Within r2SCAN+rVV10 with HSE06 band edges, a TmIn3(111) contact on thorium(IV) nitride (0001) (remark: this method failed a lab check: a barrier's change between two metals on one substrate; 4f levels left out) is found to have an electron barrier of 0.77 eV and a hole barrier of 1.47 eV. Within r2SCAN with hybrid band edges, a film of a-Ga0.9Ti0.1O1.13N0.28 on germanium (remark: a learned potential made the glass; this method failed its lab check) is found to have an electron barrier of 0.515 eV and a hole barrier of 2.828 eV.